{"compound": "Ta9S", "space_group": "P4/nmm, tetragonal", "method": "r2SCAN", "ionisation energy of a free-standing layer [eV]": 3.97, "work function difference ΔΦ between the two faces of a free-standing layer [eV]": 0.00, "calculated Eg(monolayer) − Eg(bulk) [eV]": 0.00, "total magnetic moment per area of an isolated single layer [μB per nm²]": 0, "E_exf [meV/Å^2]": 13.2}
{"compound": "Cu5Al5GeO12", "space_group": "Pm", "method": "r2SCAN+U+rVV10", "ionisation energy of a free-standing layer [eV]": 7.80, "work function difference ΔΦ between the two faces of a free-standing layer [eV]": 0.00, "calculated Eg(monolayer) − Eg(bulk) [eV]": 0.06, "total magnetic moment per area of an isolated single layer [μB per nm²]": 0, "E_exf [meV/Å^2]": 23.7}
{"compound": "Sn7H", "space_group": "P-3m1, trigonal", "method": "r2SCAN+rVV10", "ionisation energy of a free-standing layer [eV]": 4.51, "work function difference ΔΦ between the two faces of a free-standing layer [eV]": 0.00, "calculated Eg(monolayer) − Eg(bulk) [eV]": 0.00, "total magnetic moment per area of an isolated single layer [μB per nm²]": 0, "E_exf [meV/Å^2]": 20.8}
{"compound": "YCI", "space_group": "P2_1/c, monoclinic", "method": "rev-vdW-DF2", "ionisation energy of a free-standing layer [eV]": 4.56, "work function difference ΔΦ between the two faces of a free-standing layer [eV]": 0.00, "calculated Eg(monolayer) − Eg(bulk) [eV]": 0.00, "total magnetic moment per area of an isolated single layer [μB per nm²]": 0}